Simulation summary

1. InGaZnO4 (space group P2/m), interstitial F next to interstitial F, Ga and Zn ordered in rows, charge -2, on the O site with 2 Ga at 1.90 Å and 2 Zn at 1.99 to 2.34 Å, atom: F with 2 Ga at 1.91 to 1.96 Å, 1 Zn at 2.23 Å and 3 O at 2.41 to 2.46 Å, part of the defect: PBEsol ΔSCF on r2SCAN geometries (remark: such values missed their lab check, which had only other elements) ΔE_B(F 1s) relative to F_O (q = +1) -1.70 eV
2. dried a-SiO2 with strained, exposed Si atoms and 1.4 free OH groups per nm², F atom (bonded to Xe, and to Si of the surface) of intact adsorbed XeF2, coverage 0.69 per nm²: r2SCAN ΔSCF on r2SCAN+rVV10 geometries (remark: not checked against measurements; one small patch, and a learned potential made the glass; the surface is metastable, as it has a lower form; at best metastable, as a reacted form is lower; less sure, as electrons probably drifted into a level that the hole pulls down) F 1s binding energy minus that of F bonded to Xe in gaseous XeF2 1.48 eV, final-state relaxation contribution to the F 1s chemical shift from fluorine bonded to xenon in the free XeF2 molecule -0.89 eV
3. OH-terminated amorphous Al2O3 (7.2 OH nm⁻²), F atom (in F5Mo; bonded to Mo; one of 4 alike) of reacted MoF6 (split into F5MoO (with O from the slab, with no bond to the surface) and F (on Al)), coverage 0.90 per nm²: HSE06 ΔSCF on r2SCAN+rVV10 geometries (remark: not checked against measurements; one small patch, and a learned potential made the glass; the surface is metastable, as it has a lower form; includes a rearrangement of the slab; other products may be lower) F 1s binding energy minus that of F bonded to Mo in gaseous MoF6 -2.69 eV
4. OH-terminated amorphous HfO2 (6.7 OH nm⁻²), F atom (in ClF, which has no bond to the surface; bonded to Cl; accepting an H bond from O) of reacted ClF3 (split into ClF (with no bond to the surface) and 2 × F (on Hf)), coverage 0.84 per nm²: HSE06 ΔSCF on r2SCAN+rVV10 geometries (remark: not checked against measurements; one small patch, and a learned potential made the glass; other products may be lower; less sure, as electrons probably drifted into a level that the hole pulls down) F 1s BE shift (ref. average of the inequivalent Cl-bonded F atoms in ClF3 gas) -3.39 eV
5. H-terminated Si(100)-(2×1) (one H per dimer atom), F atom (in CHF2; bonded to C; one of 2 alike) of reacted CF2 (turned into CHF2 (with H from the slab, on Si)), coverage 0.85 per nm²: PBEsol ΔSCF on r2SCAN+rVV10 geometries (remark: not checked against measurements; other products may be lower) F 1s binding energy minus that of F bonded to C in gaseous CF2 -4.27 eV
6. bare Ru(0001), F atom (bonded to W; F-W 1.86 Å) of intact adsorbed WF6, coverage 0.99 per nm²: r2SCAN ΔSCF on r2SCAN+rVV10 geometries (remark: not checked against measurements) BE(F 1s) + Φ(adsorbate-free surface) − BE(F 1s, F bonded to W in WF6 gas) -4.50 eV, initial-state contribution to the F 1s core-level shift relative to F bonded to W in gas-phase WF6, with the work function of the adsorbate-free surface added -1.77 eV, final-state term of ΔBE(F 1s) vs. F bonded to W in gas-phase WF6, after adding the work function Φ of the adsorbate-free surface -2.73 eV